Relaxed structures from a DFT study of these cases:
- a Si vacancy with added 2 H near the interface of Si4O5N2 on Si(001)
- a Si vacancy near the interface of Si4O5N2 on Si(001)

They can include metastable forms and reference structures, such as a clean host or a free molecule. Learned potentials proposed many of the starting structures, and made any amorphous part.

A periodic cell (H8N22O54Si153), relaxed in HSE06:
237
Lattice="11.5491 0 0 0 11.5491 0 -0.5436 -0.5228 28.8671" pbc="T T T"
O 10.914 7.29 0.164
O 3.285 11.341 0.34
O 0.38 11.375 0.332
Si 10.289 11.432 0.524
Si 9.299 3.84 0.576
O 5.126 6.041 0.613
Si 4.926 11.257 0.626
Si 2.192 3.571 0.665
Si 4.556 7.552 0.677
Si 5.175 3.295 0.834
Si 9.472 7.457 1
Si 2.257 7.606 1.042
Si 1.832 11.373 1.142
Si 9.552 1.803 1.84
O 5.528 8.087 1.868
Si 1.784 5.539 2.042
Si 9.541 9.59 1.971
Si 5.461 1.467 2.143
Si 5.447 5.25 2.05
Si 9.369 5.528 2.229
Si 1.825 1.851 2.256
Si 5.51 9.68 2.3
Si 1.798 9.444 2.399
Si 7.558 1.742 3.272
Si 11.336 1.89 3.442
Si 7.373 5.625 3.417
Si 11.385 5.581 3.443
Si 7.597 9.673 3.393
Si 3.631 5.583 3.525
Si 11.317 9.482 3.534
Si 3.683 1.747 3.651
Si 3.668 9.593 3.756
Si 7.46 3.675 4.738
Si 7.47 7.633 4.706
Si 11.332 -0.074 4.806
Si 7.553 -0.044 4.824
Si 11.328 7.524 4.826
Si 3.673 3.713 4.935
Si 11.343 3.741 4.893
Si 3.673 7.539 4.887
Si 3.614 -0.076 5.071
Si 9.37 7.566 6.142
Si 5.632 -0.095 6.234
Si 9.436 -0.074 6.209
Si 5.617 3.709 6.234
Si 9.355 3.745 6.181
Si 1.708 7.566 6.197
Si 5.615 7.587 6.195
Si 1.638 -0.082 6.272
Si 1.721 3.721 6.26
Si 1.675 9.505 7.547
Si 9.39 9.507 7.522
Si 1.692 1.816 7.629
Si 5.596 1.799 7.603
Si 9.402 1.835 7.578
Si 1.713 5.673 7.6
Si 5.612 5.667 7.572
Si 9.342 5.681 7.563
Si 5.582 9.512 7.565
Si 3.653 1.795 8.932
Si 11.293 5.647 8.907
Si 3.671 5.694 8.944
Si 3.615 9.534 8.885
Si 7.486 9.531 8.942
Si 11.31 9.51 8.895
Si 7.493 1.809 8.966
Si 11.315 1.822 8.951
Si 7.461 5.73 9.011
Si 11.268 7.592 10.233
Si 3.634 -0.128 10.293
Si 7.483 -0.118 10.342
Si 11.313 -0.123 10.28
Si 3.664 3.727 10.264
Si 11.346 3.73 10.299
Si 7.499 3.751 10.278
Si 3.609 7.66 10.302
Si 7.383 7.693 10.402
Si 1.698 -0.126 11.63
Si 1.754 3.684 11.637
Si 9.413 3.675 11.623
Si 5.582 3.82 11.619
Si 1.631 7.538 11.587
Si 9.386 7.634 11.637
Si 5.53 -0.051 11.697
Si 9.422 -0.139 11.686
Si 5.41 7.895 11.828
Si 9.444 5.641 12.852
Si 5.494 5.814 12.872
Si 1.595 9.462 12.916
Si 1.756 1.766 13.041
Si 9.45 1.777 13.046
Si 5.586 1.895 12.979
Si 1.723 5.611 12.964
Si 9.378 9.507 13.083
Si 5.436 9.909 13.453
H 2.821 9.399 13.756
Si 7.48 5.811 14.054
Si -0.24 5.43 14.244
Si 3.664 5.684 14.324
Si -0.166 1.691 14.42
Si 7.497 1.738 14.367
Si 3.717 1.812 14.388
Si -0.222 9.406 14.389
Si 7.529 9.672 14.574
Si 7.331 3.869 15.267
Si 4.065 -0.264 15.477
Si -0.128 7.344 15.526
Si 7.504 7.561 15.623
H 3.682 8.721 15.591
Si 3.61 3.787 15.727
Si -0.086 -0.256 15.786
Si -0.276 3.583 15.808
Si 7.732 0.01 16.068
Si 3.724 7.307 16.058
Si 9.07 3.851 16.728
Si 1.996 -0.072 16.832
H 2.169 1.426 16.831
Si 5.634 4.396 16.791
Si 9.484 7.061 16.773
Si 1.682 4.304 17.037
Si 5.807 6.725 17.007
Si 1.638 6.776 16.968
Si 5.673 -0.082 17.256
N 9.306 5.406 17.415
Si 9.774 -0.066 17.457
O 8.312 2.727 17.73
O 5.39 10.074 18.14
O 6.043 3.884 18.331
O 1.345 7.755 18.256
N 5.677 1.289 18.389
N 9.794 7.605 18.404
O 9.534 10.205 18.431
O 10.269 1.102 18.518
O 2 3.63 18.503
Si 6.924 2.543 18.57
O 6.318 6.903 18.553
Si 9.733 5.985 18.947
Si 1.908 -0.135 19.256
Si 9.435 8.916 19.405
O 11.162 5.423 19.462
O 3.447 8.621 19.496
Si 4.468 9.891 19.489
N 3.608 -0.156 19.574
Si 1.845 8.315 19.677
Si 4.576 1.267 19.759
N 1.1 1.406 19.843
Si 7.192 7.036 19.909
Si 10.926 1.274 20.004
Si 1.957 2.971 19.982
N 7.85 8.641 20
N 1.237 9.942 20.014
O 7.449 2.256 20.062
N 8.531 5.904 20.137
N 3.513 2.466 20.538
O 1.416 7.047 20.691
O 10.429 8.998 20.737
O 7.591 -0.346 20.807
Si 0.485 5.655 20.815
O 5.449 9.656 20.75
O 10.665 -0.048 20.88
O 10.228 2.445 20.893
O 1.349 4.229 20.928
H 6.205 6.838 20.972
Si 7.043 9.704 21.049
Si 7.088 1.147 21.206
Si -0.038 10.16 21.152
N 5.407 1.127 21.309
Si 9.056 5.617 21.739
Si 3.916 1.565 22.043
N 10.792 5.845 22.035
H 2.955 0.459 22.062
Si 9.308 2.63 22.242
O 8.686 4.114 22.197
O 8.041 1.624 22.419
O 8.119 6.649 22.572
O 7.317 9.221 22.582
O 0.595 10.348 22.645
Si 7.235 7.777 23.312
O 5.647 7.399 23.375
O 3.978 2.013 23.611
O 10.198 2.413 23.563
Si 10.975 6.152 23.726
H 1.271 4.722 23.752
O 10.806 7.734 24.081
Si 1.031 10.87 24.145
N 0.868 5.451 24.323
O 3.24 8.066 24.346
O 2.527 -0.067 24.359
H 7.089 4.357 24.361
O 9.655 5.527 24.456
O 0.062 0.52 24.611
Si 4.721 7.495 24.698
Si 3.602 1.035 24.897
Si 10.506 1.641 24.943
N 7.833 7.738 24.918
N 0.893 9.467 25.113
N 7.123 4.943 25.182
Si 8.395 6.082 25.316
O 4.924 0.262 25.421
O 4.621 6.016 25.388
Si 10.92 8.743 25.352
Si 2.206 8.481 25.545
O 9.796 9.893 25.471
O 9.229 0.899 25.606
N 5.381 8.611 25.83
O 11.02 2.753 25.986
Si 1.35 5.537 25.976
Si 7.063 8.826 26.033
N 7.276 10.549 26.037
O 3.058 1.961 26.107
Si 5.751 5.138 26.182
O 1.817 7.062 26.226
Si 8.906 11.005 26.264
O 2.479 4.462 26.399
Si 5.929 -0.087 26.662
O 10.91 7.898 26.724
O 2.963 9.361 26.656
N 5.105 3.672 26.809
N 8.881 6.161 26.94
Si 3.41 3.285 27.012
N 0.002 5.239 27.013
Si 4.455 9.095 27.181
O 6.472 1.292 27.317
Si -0.404 3.6 27.351
O 6.31 6.024 27.433
Si 10.468 6.504 27.429
O 7.46 8.377 27.547
Si 6.07 2.745 27.946
Si 7.64 6.797 27.944
N 5.087 10.538 27.888
O 9.217 11.022 27.858
O 0.702 2.834 28.231
O 4.374 7.899 28.246
O 9.866 3.578 28.305
O 7.417 3.427 28.513
H 1.199 7.317 28.551
N 3.179 2.991 28.727

A periodic cell (H8N22O54Si153, net moment 2 μB), relaxed in HSE06:
237
Lattice="11.5491 0 0 0 11.5491 0 -0.5436 -0.5228 28.8671" pbc="T T T"
O 10.914 7.285 0.164
O 3.296 11.317 0.333
O 0.387 11.351 0.318
Si 10.296 11.418 0.514
Si 9.298 3.833 0.571
O 5.143 6.03 0.606
Si 4.935 11.247 0.627
Si 2.195 3.565 0.662
Si 4.567 7.539 0.67
Si 5.182 3.29 0.83
Si 9.472 7.446 1
Si 2.269 7.586 1.032
Si 1.84 11.351 1.128
Si 9.56 1.787 1.821
O 5.545 8.073 1.857
Si 5.462 5.24 2.045
Si 1.793 5.525 2.035
Si 9.55 9.577 1.965
Si 5.474 1.457 2.13
Si 1.838 1.828 2.233
Si 9.375 5.514 2.224
Si 5.525 9.665 2.294
Si 1.811 9.424 2.387
Si 7.574 1.717 3.255
Si 11.353 1.859 3.412
Si 7.385 5.604 3.413
Si 11.398 5.559 3.426
Si 7.611 9.652 3.388
Si 3.643 5.562 3.514
Si 11.332 9.455 3.519
Si 3.693 1.722 3.632
Si 3.681 9.568 3.746
Si 7.484 3.644 4.719
Si 7.49 7.609 4.698
Si 7.574 -0.065 4.813
Si 11.347 7.496 4.811
Si 11.356 11.45 4.782
Si 3.693 3.684 4.914
Si 11.374 3.703 4.852
Si 3.69 7.514 4.877
Si 3.633 11.45 5.056
Si 9.401 3.698 6.135
Si 9.396 7.531 6.128
Si 9.467 -0.102 6.185
Si 1.738 3.682 6.23
Si 5.639 3.67 6.207
Si 1.725 7.532 6.184
Si 5.635 7.555 6.18
Si 5.652 11.427 6.218
Si 1.656 -0.112 6.253
Si 9.444 1.805 7.55
Si 5.641 5.622 7.542
Si 9.402 5.617 7.513
Si 1.696 9.474 7.528
Si 5.61 9.482 7.544
Si 9.429 9.48 7.496
Si 1.713 1.784 7.609
Si 5.621 1.77 7.587
Si 1.734 5.625 7.571
Si 3.673 1.76 8.911
Si 7.536 1.774 8.927
Si 11.345 1.79 8.942
Si 3.692 5.63 8.903
Si 7.529 5.625 8.932
Si 11.328 5.614 8.894
Si 3.639 9.497 8.857
Si 7.528 9.493 8.903
Si 11.338 9.486 8.887
Si 3.642 7.594 10.233
Si 11.326 7.565 10.223
Si 3.65 -0.164 10.264
Si 11.346 -0.15 10.282
Si 7.524 -0.144 10.296
Si -0.182 3.698 10.29
Si 3.679 3.681 10.256
Si 7.517 3.689 10.271
Si 7.52 7.576 10.26
Si 1.734 -0.149 11.637
Si 5.565 -0.129 11.63
Si 9.431 3.647 11.614
Si 1.768 3.662 11.634
Si 5.593 3.699 11.626
Si 1.692 7.522 11.577
Si 9.441 7.603 11.621
Si 5.569 7.658 11.585
Si 9.442 -0.158 11.677
Si 9.475 5.615 12.842
Si 5.529 5.71 12.847
Si 1.685 9.439 12.93
Si 5.566 1.772 13.009
Si 9.442 1.759 13.047
Si 1.745 5.598 12.956
Si 5.712 9.545 13.007
Si 1.742 1.752 13.05
Si 9.432 9.489 13.075
H 2.942 9.35 13.73
Si 7.508 5.778 14.04
Si -0.218 5.435 14.25
Si 3.685 5.719 14.308
Si -0.186 1.704 14.432
Si 7.483 1.726 14.375
Si 3.675 1.841 14.425
Si -0.16 9.405 14.387
Si 7.543 9.629 14.525
H 3.952 10.272 15.17
Si 7.335 3.859 15.285
Si -0.117 7.355 15.534
Si 7.523 7.543 15.589
Si 3.6 3.838 15.728
Si -0.168 -0.245 15.795
Si -0.272 3.604 15.829
Si 3.773 0.014 15.894
Si 3.736 7.379 16.001
Si 7.626 -0.001 16.061
Si 9.066 3.863 16.758
Si 5.627 4.43 16.793
Si 9.485 7.079 16.773
Si 1.746 0.184 17.034
H 1.689 1.683 17.028
Si 1.665 6.847 16.969
Si 5.809 6.774 16.98
Si 1.686 4.354 17.071
Si 5.601 0.002 17.354
N 9.3 5.429 17.422
Si 9.698 -0.04 17.469
O 8.306 2.77 17.797
O 5.375 10.139 18.222
O 6.036 3.95 18.343
O 1.361 7.824 18.259
N 9.757 7.64 18.408
O 9.474 10.236 18.449
O 10.26 1.111 18.53
N 5.675 1.361 18.479
O 1.985 3.688 18.549
O 6.322 6.955 18.526
Si 6.913 2.616 18.636
Si 9.708 6.019 18.955
Si 1.854 -0.046 19.372
Si 9.391 8.946 19.418
O 11.141 5.47 19.472
N 3.569 -0.089 19.625
O 3.423 8.681 19.555
Si 4.435 9.954 19.556
Si 1.82 8.376 19.7
Si 4.549 1.332 19.82
Si 7.161 7.072 19.907
Si 10.877 1.316 20.038
N 1.052 1.488 19.962
Si 1.926 3.04 20.038
N 7.809 8.68 20.025
O 7.412 2.343 20.141
N 8.503 5.936 20.141
N 1.204 9.994 20.063
N 3.484 2.53 20.59
O 1.376 7.109 20.703
O 10.389 9.028 20.746
O 7.552 -0.291 20.836
Si 0.455 5.716 20.828
O 5.415 9.711 20.816
O 10.616 -0.014 20.905
O 10.153 2.483 20.905
O 1.329 4.303 20.968
H 6.159 6.852 20.952
Si 7.016 9.751 21.082
Si -0.089 10.192 21.181
Si 7.049 1.199 21.257
N 5.37 1.175 21.369
Si 9.028 5.651 21.745
N 10.761 5.884 22.041
H 2.907 0.523 22.1
Si 3.878 1.62 22.092
O 8.652 4.157 22.227
Si 9.264 2.669 22.272
O 8 1.662 22.476
O 8.097 6.69 22.569
O 7.31 9.264 22.61
O 0.542 10.371 22.674
Si 7.223 7.812 23.324
O 5.637 7.427 23.375
O 10.18 2.438 23.572
O 3.945 2.053 23.662
H 1.26 4.742 23.736
Si 10.961 6.169 23.731
O 10.798 7.749 24.091
Si 1.009 10.888 24.166
N 0.855 5.461 24.319
O 3.229 8.081 24.347
O 2.51 -0.056 24.373
H 7.082 4.373 24.351
O 9.642 5.543 24.458
O 0.049 0.544 24.633
Si 4.71 7.509 24.698
Si 3.58 1.043 24.924
N 7.824 7.75 24.926
Si 10.487 1.661 24.95
N 0.883 9.482 25.129
N 7.114 4.953 25.177
Si 8.382 6.093 25.319
O 4.907 0.264 25.427
O 4.612 6.026 25.381
Si 10.911 8.756 25.361
Si 2.197 8.493 25.549
O 9.788 9.908 25.464
O 9.21 0.914 25.61
N 5.374 8.617 25.833
O 11.003 2.772 25.99
Si 1.345 5.544 25.97
Si 7.053 8.832 26.044
N 7.268 10.554 26.037
O 3.04 1.954 26.144
Si 5.741 5.145 26.175
O 1.808 7.07 26.221
Si 8.897 11.015 26.26
O 2.475 4.468 26.394
Si 5.921 -0.085 26.661
O 10.898 7.912 26.733
O 2.956 9.367 26.662
N 5.098 3.677 26.803
N 8.875 6.168 26.941
Si 3.404 3.293 27.019
N 0 5.25 27.01
Si 4.449 9.097 27.184
O 6.466 1.296 27.31
Si -0.402 3.612 27.355
O 6.303 6.029 27.426
Si 10.463 6.51 27.429
O 7.45 8.381 27.557
Si 6.068 2.75 27.937
Si 7.633 6.798 27.946
N 5.09 10.536 27.888
O 9.217 11.018 27.852
O 0.71 2.841 28.221
O 4.37 7.896 28.243
O 9.875 3.59 28.316
O 7.423 3.424 28.498
H 1.209 7.296 28.542
N 3.183 2.998 28.732

A periodic cell (H8N22O54Si153, charge -1, net moment 1 μB), relaxed in HSE06:
237
Lattice="11.5491 0 0 0 11.5491 0 -0.5436 -0.5228 28.8671" pbc="T T T"
O 10.913 7.282 0.157
O 0.389 11.349 0.314
O 3.296 11.314 0.329
Si 10.297 11.415 0.514
Si 9.299 3.828 0.571
O 5.144 6.027 0.605
Si 4.936 11.244 0.628
Si 2.195 3.562 0.662
Si 4.568 7.536 0.67
Si 5.183 3.288 0.832
Si 9.472 7.444 0.999
Si 2.27 7.583 1.037
Si 1.841 11.348 1.128
Si 9.561 1.783 1.822
O 5.553 8.074 1.847
Si 5.463 5.239 2.047
Si 1.794 5.521 2.038
Si 9.552 9.574 1.967
Si 5.475 1.454 2.131
Si 1.839 1.826 2.235
Si 9.376 5.511 2.222
Si 5.527 9.663 2.296
Si 1.812 9.423 2.39
Si 7.576 1.714 3.259
Si 11.353 1.855 3.414
Si 7.388 5.601 3.416
Si 11.397 5.556 3.429
Si 7.613 9.649 3.393
Si 3.645 5.558 3.518
Si 11.332 9.453 3.523
Si 3.694 1.72 3.636
Si 3.683 9.565 3.748
Si 7.489 3.642 4.725
Si 7.493 7.606 4.704
Si 7.577 -0.067 4.819
Si 11.348 7.494 4.815
Si 11.357 11.447 4.787
Si 3.695 3.681 4.92
Si 11.37 3.7 4.856
Si 3.692 7.511 4.881
Si 3.636 11.447 5.06
Si 9.403 3.695 6.149
Si 9.399 7.531 6.136
Si 9.47 -0.104 6.194
Si 1.735 3.679 6.231
Si 5.644 3.668 6.212
Si 1.726 7.531 6.189
Si 5.637 7.553 6.186
Si 5.655 11.425 6.225
Si 1.658 11.433 6.258
Si 5.647 5.62 7.547
Si 9.408 5.619 7.526
Si 1.699 9.472 7.536
Si 9.435 9.479 7.508
Si 1.71 1.784 7.612
Si 5.624 1.768 7.593
Si 9.445 1.8 7.566
Si 1.733 5.621 7.572
Si 5.611 9.479 7.553
Si 3.672 1.758 8.908
Si 7.534 1.76 8.946
Si 3.691 5.628 8.899
Si 7.533 5.631 8.943
Si 11.337 5.628 8.913
Si 3.641 9.495 8.868
Si 7.531 9.49 8.912
Si 11.345 9.485 8.902
Si 11.349 1.781 8.957
Si 3.645 7.58 10.233
Si -0.183 -0.158 10.307
Si 3.646 -0.154 10.266
Si 7.511 -0.159 10.324
Si -0.181 3.701 10.29
Si 3.678 3.68 10.253
Si 7.518 3.688 10.274
Si -0.19 7.578 10.259
Si 7.522 7.579 10.277
Si 9.433 3.645 11.619
Si 1.766 3.668 11.634
Si 5.591 3.698 11.626
Si 1.729 7.595 11.627
Si 9.453 7.613 11.63
Si 5.564 7.689 11.587
Si 1.756 -0.207 11.672
Si 5.544 -0.181 11.652
Si 9.448 -0.178 11.682
Si 9.476 5.617 12.846
Si 5.53 5.723 12.831
Si 1.749 5.619 12.941
Si 1.743 1.743 13.03
Si 9.442 1.746 13.042
Si 5.559 1.757 12.993
Si 2.019 9.451 13.055
Si 5.399 9.519 13.092
Si 9.447 9.485 13.104
Si 7.502 5.773 14.04
Si -0.208 5.439 14.247
Si 3.687 5.739 14.296
Si -0.036 9.402 14.318
Si -0.181 1.69 14.424
Si 7.477 1.712 14.363
Si 3.669 1.898 14.408
Si 7.446 9.615 14.459
H 3.897 10.436 15.049
Si 7.333 3.843 15.275
Si -0.107 7.372 15.519
Si 7.505 7.553 15.58
H 3.661 8.758 15.599
Si 3.598 3.869 15.719
Si -0.163 -0.277 15.77
Si -0.27 3.595 15.815
Si 3.756 0.102 15.888
Si 7.613 -0.034 16.031
Si 3.723 7.346 16.035
Si 9.07 3.86 16.743
Si 9.482 7.087 16.748
Si 5.636 4.42 16.789
Si 1.725 0.215 17.025
Si 5.806 6.748 16.978
Si 1.642 6.808 16.979
H 1.615 1.708 17.061
Si 1.674 4.343 17.065
Si 5.597 0.006 17.331
Si 9.696 -0.053 17.442
N 9.303 5.431 17.404
O 8.317 2.773 17.8
O 5.355 10.138 18.198
O 6.038 3.937 18.346
O 1.347 7.808 18.265
N 9.757 7.638 18.394
O 9.473 10.236 18.447
O 10.262 1.096 18.517
N 5.685 1.349 18.483
O 1.983 3.681 18.549
O 6.314 6.944 18.531
Si 6.92 2.608 18.63
Si 9.709 6.019 18.934
Si 1.852 -0.047 19.356
Si 9.392 8.941 19.403
O 11.139 5.47 19.468
O 3.418 8.678 19.548
Si 4.43 9.952 19.537
N 3.566 -0.092 19.625
Si 1.815 8.371 19.693
Si 4.551 1.325 19.812
Si 7.163 7.065 19.896
Si 10.873 1.307 20.022
N 1.049 1.483 19.965
Si 1.923 3.033 20.033
N 7.812 8.674 20.017
O 7.416 2.336 20.14
N 8.509 5.934 20.131
N 1.203 9.991 20.056
N 3.483 2.524 20.588
O 1.377 7.107 20.708
O 10.388 9.022 20.739
O 7.553 -0.298 20.838
Si 0.456 5.713 20.82
O 5.415 9.707 20.797
O 10.613 -0.018 20.902
O 10.15 2.474 20.896
O 1.328 4.3 20.968
H 6.174 6.849 20.956
Si 7.014 9.743 21.067
Si -0.092 10.188 21.169
Si 7.048 1.193 21.25
N 5.37 1.17 21.368
Si 9.031 5.645 21.732
N 10.761 5.878 22.037
H 2.907 0.515 22.1
Si 3.876 1.613 22.084
O 8.656 4.152 22.221
Si 9.262 2.661 22.26
O 7.998 1.657 22.473
O 8.101 6.678 22.571
O 7.301 9.253 22.6
O 0.539 10.365 22.668
Si 7.221 7.802 23.313
O 5.635 7.414 23.373
O 10.177 2.431 23.566
O 3.942 2.047 23.657
H 1.285 4.767 23.718
Si 10.959 6.163 23.724
O 10.793 7.744 24.085
Si 1.006 10.882 24.156
H 7.08 4.373 24.346
N 0.854 5.458 24.316
O 3.229 8.073 24.344
O 2.507 -0.061 24.372
O 9.646 5.537 24.461
O 0.048 0.537 24.629
Si 4.71 7.502 24.695
Si 3.579 1.039 24.919
Si 10.486 1.656 24.943
N 7.822 7.746 24.919
N 0.882 9.475 25.122
N 7.114 4.949 25.173
Si 8.382 6.09 25.313
O 4.905 0.259 25.424
O 4.612 6.02 25.381
Si 10.909 8.75 25.354
Si 2.196 8.488 25.545
O 9.787 9.902 25.461
O 9.211 0.908 25.606
N 5.372 8.613 25.829
O 11.002 2.765 25.986
Si 1.345 5.539 25.966
Si 7.052 8.828 26.036
N 7.267 10.55 26.034
O 3.041 1.951 26.14
Si 5.742 5.14 26.175
O 1.81 7.065 26.219
Si 8.896 11.01 26.259
O 2.475 4.463 26.39
Si 5.918 -0.09 26.659
O 10.898 7.906 26.726
O 2.956 9.364 26.656
N 5.099 3.673 26.801
N 8.873 6.165 26.936
Si 3.404 3.288 27.018
N -0.002 5.244 27.003
Si 4.448 9.092 27.182
O 6.463 1.291 27.306
Si -0.402 3.606 27.351
O 6.305 6.025 27.424
Si 10.462 6.505 27.424
O 7.45 8.377 27.549
O 9.218 11.013 27.849
Si 6.068 2.745 27.938
Si 7.634 6.796 27.944
N 5.089 10.53 27.885
O 0.713 2.839 28.216
O 4.366 7.887 28.235
O 9.875 3.585 28.311
O 7.426 3.417 28.492
H 1.213 7.289 28.545
N 3.184 2.995 28.73

A periodic cell (H8N22O54Si153, charge -2), relaxed in HSE06:
237
Lattice="11.5491 0 0 0 11.5491 0 -0.5436 -0.5228 28.8671" pbc="T T T"
O 10.912 7.281 0.155
O 0.388 11.346 0.313
O 3.294 11.309 0.327
Si 10.296 11.412 0.52
Si 9.3 3.825 0.574
O 5.141 6.026 0.604
Si 4.933 11.243 0.633
Si 2.195 3.561 0.664
Si 4.566 7.535 0.671
Si 5.181 3.287 0.836
Si 9.473 7.442 1.003
Si 2.269 7.581 1.044
Si 1.84 11.346 1.131
Si 9.561 1.78 1.827
O 5.559 8.076 1.839
Si 5.462 5.238 2.05
Si 1.794 5.517 2.044
Si 9.552 9.572 1.974
Si 5.473 1.453 2.134
Si 1.839 1.823 2.236
Si 9.376 5.508 2.226
Si 5.528 9.662 2.3
Si 1.812 9.422 2.395
Si 7.574 1.712 3.266
Si 11.355 1.851 3.419
Si 7.387 5.598 3.421
Si 11.397 5.551 3.437
Si 7.612 9.647 3.4
Si 3.646 5.555 3.524
Si 11.333 9.45 3.53
Si 3.693 1.717 3.642
Si 3.684 9.561 3.753
Si 7.487 3.64 4.733
Si 7.493 7.603 4.712
Si 7.577 -0.07 4.828
Si 11.349 7.491 4.824
Si 11.358 11.445 4.796
Si 3.695 3.678 4.929
Si 11.373 3.694 4.864
Si 3.692 7.508 4.889
Si 3.637 11.443 5.066
Si 9.399 7.529 6.146
Si 9.47 -0.107 6.202
Si 1.737 3.676 6.245
Si 5.643 3.665 6.225
Si 9.404 3.691 6.154
Si 1.728 7.529 6.2
Si 5.637 7.551 6.197
Si 5.654 11.421 6.236
Si 1.661 11.429 6.268
Si 9.41 5.613 7.529
Si 9.435 9.478 7.52
Si 1.715 1.778 7.626
Si 5.622 1.764 7.607
Si 9.444 1.798 7.572
Si 1.736 5.619 7.585
Si 5.645 5.619 7.561
Si 1.704 9.469 7.55
Si 5.61 9.476 7.567
Si 3.673 1.742 8.933
Si 3.691 5.636 8.921
Si 7.538 5.629 8.948
Si 11.336 5.63 8.92
Si 3.642 9.492 8.889
Si 7.533 9.488 8.925
Si 11.346 9.483 8.914
Si 7.535 1.75 8.957
Si 11.347 1.775 8.964
Si -0.174 -0.158 10.32
Si 3.651 -0.169 10.304
Si 7.497 -0.163 10.344
Si -0.181 3.699 10.293
Si 3.679 3.676 10.261
Si 7.516 3.683 10.278
Si -0.182 7.575 10.272
Si 3.651 7.586 10.268
Si 7.516 7.572 10.285
Si 9.432 3.646 11.623
Si 1.764 3.666 11.64
Si 5.592 3.693 11.635
Si 9.453 7.624 11.632
Si 5.581 7.734 11.614
Si 9.448 -0.189 11.683
Si 1.722 7.634 11.656
Si 1.75 11.299 11.702
Si 5.551 11.304 11.697
Si 9.473 5.623 12.843
Si 5.533 5.737 12.816
Si 1.744 5.631 12.931
Si 1.74 1.729 13.024
Si 5.558 1.735 12.985
Si 9.44 1.741 13.039
Si 2.063 9.447 13.146
Si 9.447 9.487 13.125
Si 5.319 9.497 13.211
Si 7.499 5.781 14.04
Si -0.209 5.444 14.244
Si 3.686 5.751 14.282
Si -0.045 9.402 14.276
Si -0.183 1.685 14.422
Si 7.473 1.711 14.361
Si 3.668 1.895 14.402
Si 7.453 9.627 14.418
H 3.949 10.437 15.005
Si 7.333 3.845 15.266
Si -0.112 7.386 15.505
Si 7.508 7.575 15.566
H 3.639 8.78 15.596
Si 3.599 3.875 15.704
Si -0.272 3.595 15.806
Si -0.177 11.255 15.756
Si 3.755 0.088 15.869
Si 7.618 -0.046 16.017
Si 3.72 7.364 16.017
Si 9.069 3.863 16.735
Si 9.48 7.091 16.732
Si 5.635 4.43 16.776
Si 1.72 0.205 17.002
Si 1.673 4.349 17.049
Si 1.641 6.815 16.961
Si 5.806 6.761 16.958
H 1.619 1.699 17.05
Si 5.598 0.007 17.312
Si 9.691 -0.048 17.43
N 9.299 5.434 17.4
O 8.317 2.784 17.802
O 5.357 10.144 18.197
O 6.031 3.942 18.338
O 1.344 7.803 18.261
N 9.754 7.643 18.388
O 10.259 1.1 18.517
N 5.684 1.35 18.476
O 1.982 3.69 18.541
O 6.313 6.947 18.52
O 9.475 10.248 18.452
Si 6.916 2.615 18.618
Si 9.706 6.024 18.923
Si 1.848 -0.044 19.334
Si 9.392 8.947 19.393
O 11.133 5.473 19.466
O 3.416 8.682 19.548
Si 4.428 9.957 19.529
N 3.561 -0.089 19.622
Si 1.813 8.373 19.682
Si 4.549 1.327 19.799
Si 7.162 7.07 19.881
Si 10.873 1.31 20.014
N 1.048 1.488 19.957
Si 1.921 3.037 20.019
N 7.811 8.678 20.013
N 1.201 9.993 20.049
O 7.409 2.343 20.134
N 8.508 5.939 20.126
N 3.481 2.527 20.581
O 1.375 7.111 20.707
O 10.384 9.027 20.737
O 7.552 -0.295 20.839
Si 0.456 5.717 20.811
O 5.411 9.711 20.794
O 10.617 -0.01 20.906
O 10.15 2.476 20.895
H 6.178 6.854 20.948
O 1.328 4.304 20.963
Si 7.011 9.746 21.059
Si 7.042 1.198 21.24
Si -0.092 10.191 21.158
N 5.365 1.17 21.361
Si 9.03 5.649 21.721
N 10.761 5.88 22.034
H 2.899 0.519 22.095
Si 3.871 1.614 22.071
O 8.658 4.156 22.22
Si 9.258 2.662 22.253
O 7.991 1.663 22.467
O 8.103 6.675 22.575
O 7.296 9.253 22.595
O 0.538 10.362 22.664
Si 7.221 7.803 23.306
O 5.634 7.411 23.373
O 3.94 2.045 23.648
O 10.168 2.428 23.565
H 1.301 4.79 23.705
Si 10.957 6.163 23.718
O 10.789 7.745 24.082
Si 1.004 10.881 24.149
H 7.078 4.379 24.342
N 0.852 5.458 24.314
O 3.228 8.07 24.343
O 2.504 -0.061 24.37
O 9.648 5.538 24.465
O 0.044 0.535 24.626
Si 4.71 7.501 24.695
Si 3.578 1.04 24.911
Si 10.482 1.654 24.94
N 7.819 7.748 24.915
N 0.881 9.475 25.118
N 7.114 4.95 25.173
Si 8.382 6.093 25.311
O 4.903 0.259 25.421
O 4.612 6.019 25.382
Si 10.908 8.749 25.352
Si 2.195 8.487 25.543
O 9.785 9.901 25.463
O 9.21 0.906 25.608
N 5.37 8.613 25.828
O 11 2.762 25.985
Si 1.343 5.538 25.965
Si 7.05 8.828 26.035
N 7.265 10.55 26.034
O 3.042 1.954 26.134
Si 5.743 5.139 26.176
O 1.81 7.064 26.219
Si 8.895 11.008 26.262
O 2.475 4.463 26.388
Si 5.914 -0.091 26.659
O 10.899 7.904 26.723
O 2.954 9.364 26.652
N 5.099 3.672 26.802
N 8.872 6.168 26.934
Si 3.404 3.288 27.019
N -0.004 5.243 27
Si 4.445 9.091 27.183
O 6.458 1.291 27.304
Si -0.403 3.603 27.35
O 6.306 6.025 27.424
Si 10.46 6.505 27.423
O 7.448 8.376 27.547
Si 6.066 2.744 27.942
Si 7.635 6.796 27.947
N 5.086 10.529 27.885
O 9.217 11.01 27.852
O 0.715 2.84 28.213
O 4.359 7.882 28.23
O 9.874 3.583 28.309
O 7.428 3.413 28.489
H 1.214 7.283 28.55
N 3.184 2.993 28.728
